{"compound": "LaAlO3 in non-crystalline form", "system": "reaction La-O + CH3OH → La-OCH3 + H-O of one molecule with one La-O bond, molecule placed beside a representative 2.64 Å La–O bond prior to reaction, attacked La with 7 O neighbours, leaving O with 2 Al and 1 La at 92°, 113° to the bond", "method": "r2SCAN+rVV10", "remark": "a learned potential made the glass; other bonds change too", "separation between the La under attack and the departing O [Å]": 3.09, "d(La–O) between the attacked atom and the O from the molecule [Å]": 2.50, "internuclear distance r from the transferred H to the O of the attacking molecule [Å]": 1.00, "distance between the leaving O and the transferred H [Å]": 1.64}
{"compound": "La2Si2O7 in non-crystalline form", "system": "reaction La-O + H2 → La-H + H-O of one molecule with one La-O bond, a single representative La–O bond, 2.64 Å, whose attacked La has 8 O nearest neighbours and whose leaving O has 1 Si and 3 La at angles of 94°, 98° and 113° to it, with the molecule next to the bond prior to reaction", "method": "r2SCAN+rVV10", "remark": "a learned potential made the glass", "separation between the La under attack and the departing O [Å]": 2.62, "distance between the attacked La and the attacking H of the molecule [Å]": 2.72, "r(attacking H···transferred H) [Å]": 0.75, "distance between the leaving O and the transferred H [Å]": 2.84}